{"formula": "NdCu2Si2", "sg": "I4/mmm", "xc": "DFT-r2SCAN", "number of 5d electrons per neodymium atom in filled states": 2.5, "occupied Nd 5d band centre relative to EF [eV]": -2.83, "number of 3d electrons per copper atom in filled states": 9.7, "occupied Cu 3d band centre relative to EF [eV]": -3.73, "number of 3p electrons per silicon atom in filled states": 3.2, "occupied Si 3p band centre relative to EF [eV]": -3.41}
{"formula": "Ca2RhIrSn4", "sg": "Amm2", "xc": "DFT-r2SCAN", "Fermi-level DOS including spin-orbit effects [per eV per atom]": 0.35}
{"formula": "Ag3SiP7", "sg": "P21/m", "xc": "DFT-r2SCAN", "elastic constant C46 [GPa]": -11.3}
{"formula": "Sc2OBr3", "sg": "C2/m", "xc": "r²SCAN+rVV10", "DOS effective mass md* of the conduction band [m0]": 2.9, "effective density of states in the conduction band at 300 K [per cm³]": 1.2e+20, "energy difference between the first and second conduction bands [eV]": 0.34, "hole effective mass mh* [m0]": 11, "density of states effective mass of holes [m0]": 12, "effective density of states at the valence band edge at 300 K [per cm³]": 1.1e+21}
{"formula": "Sc2IrSi3", "sg": "Cm", "xc": "DFT-r2SCAN", "N(EF) [per eV per atom]": 0.53}
{"formula": "HfZr2Se4", "sg": "C2/m", "xc": "DFT-r2SCAN", "remark": "metallic, and in good metals electrons carry most of the heat", "K/G": 1.90, "vl [km s⁻¹]": 4.36, "sound velocity vT (shear mode) [km s⁻¹]": 2.43, "average sound velocity [km s⁻¹]": 2.70, "Debye temperature θD [K]": 285, "minimum phonon thermal conductivity [W m-1 K-1]": 0.64}
{"formula": "Bi2B8O15", "sg": "P-1", "xc": "r²SCAN shifted to the HSE06 gap", "index of refraction at 589 nm for light polarized 43° from the c-axis": 1.69, "index of refraction at 589 nm for light polarized 47° from the c-axis": 1.73, "index of refraction at 589 nm along a principal axis tilted 12° from b": 1.79}
{"formula": "LuScS2Br2", "sg": "Pmm2", "xc": "r²SCAN+rVV10", "electron effective mass [m0]": 1.70}
{"formula": "SrCu2Au4", "sg": "I4/mmm", "xc": "DFT-r2SCAN", "number of 3d electrons per copper atom in filled states": 9.8, "occupied Cu 3d band centre relative to EF [eV]": -2.35, "number of 5d electrons per gold atom in filled states": 9.8, "occupied Au 5d band centre relative to EF [eV]": -4.55}
{"formula": "Ag2P2O7", "sg": "C2/m", "xc": "DFT-r2SCAN", "energy offset ΔE to the next same-spin valence band [eV]": 0.01}
{"formula": "LaAl4Am3O12", "sg": "C2", "xc": "DFT-r2SCAN", "Am-projected spin moment magnitude from a calculation with spin-orbit coupling [μB]": 5.31, "net spin moment with SOC [μB per formula unit]": 5.83}
{"formula": "Ba2BN2F", "sg": "Pnma", "xc": "DFT-r2SCAN", "DOS effective mass md* of the conduction band [m0]": 1.0, "effective density of states in the conduction band at 300 K [per cm³]": 2.7e+19, "energy difference between the first and second conduction bands [eV]": 0.00, "hole effective mass mh* [m0]": 1.7, "density of states effective mass of holes [m0]": 2.4, "effective density of states at the valence band edge at 300 K [per cm³]": 9.4e+19}
{"formula": "Ca4Ag3Ga", "sg": "P4/mmm", "xc": "DFT-r2SCAN", "ΔEf [eV per atom]": -0.33}
{"formula": "Nb4SiBi2", "sg": "I4/mcm", "xc": "DFT-r2SCAN", "L*": 77, "CIE 1976 a* coordinate": 0.00, "b*": 3, "C* value in CIELAB color space": 3}
{"formula": "Rb2Ga(IO3)6", "sg": "R-3", "xc": "DFT-r2SCAN", "ΔEf [eV per atom]": -0.68}
{"formula": "La3AgIn12", "sg": "P4/mmm", "xc": "DFT-r2SCAN", "small-sphere absorption in water over the 400–700 nm range [μm²/μm³]": 13, "small-sphere absorption in water over the 700–1350 nm range [μm²/μm³]": 2.7}
{"formula": "NaBiSnS3", "sg": "P21/m", "xc": "r²SCAN+rVV10 shifted to the HSE06 gap", "n (λ = 589 nm, E at 45° to a)": 3.44, "refractive index along the b axis at 589 nm": 3.47, "index of refraction at 589 nm for light polarized 31° from the c-axis": 3.68}
{"formula": "Ba8AgSn2", "sg": "C2/m", "xc": "DFT-r2SCAN", "5d-projected local density of states at the Fermi level per eV per barium atom": 0.37, "4d-projected local density of states at the Fermi level per eV per silver atom": 0.021, "5s-projected local density of states at the Fermi level per eV per tin atom": 0.010, "5p-projected local density of states at the Fermi level per eV per tin atom": 0.14}
{"formula": "Ga3O3N", "sg": "Pm", "xc": "DFT-r2SCAN", "number of 4s electrons per gallium atom in filled states": 0.6, "centroid of the occupied Ga 4s PDOS (E_VBM = 0) [eV]": -7.04, "number of 4p electrons per gallium atom in filled states": 0.8, "centroid of the occupied Ga 4p PDOS (E_VBM = 0) [eV]": -4.29, "number of 2p electrons per oxygen atom in filled states": 4.9, "centroid of the occupied O 2p PDOS (E_VBM = 0) [eV]": -4.05}
{"formula": "YCu2GeSi", "sg": "I4mm", "xc": "DFT-r2SCAN", "main component Vzz of the EFG tensor at Ge [×10²¹ V/m²]": 3.39, "EFG asymmetry parameter η at the Ge site": 0.00, "Ge quadrupolar coupling constant CQ (absolute value) [MHz]": 16.1, "highest-frequency Ge NQR line [MHz]": 2.68, "main component Vzz of the EFG tensor at Si [×10²¹ V/m²]": 2.04, "EFG asymmetry parameter η at the Si site": 0.00}
{"formula": "C11H12ClNO3", "sg": "P-1", "xc": "r²SCAN+rVV10", "DOS effective mass md* of the conduction band [m0]": 8.3, "effective density of states in the conduction band at 300 K [per cm³]": 6e+20, "energy difference between the first and second conduction bands [eV]": 0.02, "hole effective mass mh* [m0]": 4.1, "density of states effective mass of holes [m0]": 7.3, "effective density of states at the valence band edge at 300 K [per cm³]": 4.9e+20}
{"formula": "ZnGaAlTe2Se2", "sg": "C2", "xc": "r²SCAN+rVV10 shifted to the HSE06 gap", "theoretical absorption onset relative to the band gap [eV]": 0.29, "photon energy hν at the 10 per micron onset of direct absorption [eV]": 2.85, "direct absorption coefficient at 589 nm [per μm]": 0.00, "ideal solar cell efficiency for a 0.5 μm thick absorber with direct absorption only [%]": 12.2}
{"formula": "Ca2ZnGa", "sg": "P4/mmm", "xc": "DFT-r2SCAN", "main component Vzz of the EFG tensor at Ca [×10²¹ V/m²]": -0.89, "EFG asymmetry parameter η at the Ca site": 0.39, "Ca quadrupolar coupling constant CQ (absolute value) [MHz]": 0.878, "highest-frequency Ca NQR line [MHz]": 0.185, "main component Vzz of the EFG tensor at Zn [×10²¹ V/m²]": -1.47, "EFG asymmetry parameter η at the Zn site": 0.00}
{"formula": "Sr2MgAg4In3", "sg": "P-4m2", "xc": "DFT-r2SCAN", "nearest-neighbour Ag–In distance [Å]": 2.74, "nearest-neighbour Mg–Ag distance [Å]": 2.81, "nearest-neighbour Sr–In distance [Å]": 3.55}